Calculated properties

Within GGA-PBE, Ni (space group P63/mmc) is found to have a magnetic moment per atom of 0.64 μB per atom. In the lab, Ni (fcc, Fm-3m) shows a saturation moment per atom of 0.604 μB.